{"formula": "gaseous LaH(OiPr)2", "case": "name: hydridodiisopropoxolanthanum", "xc": "ωB97M-V//ωB97X-D3(BJ)", "proportion of La 6s character in the extra electron's orbital in the optimised anion structure [%]": 40, "proportion of La 5d character in the extra electron's orbital in the optimised anion structure [%]": 22, "residual weight of the relaxed anion's extra-electron orbital after projecting out the occupied free-atom shells [%]": 34, "r_rms (added-electron orbital, anion at its optimized geometry) [Å]": 3.1}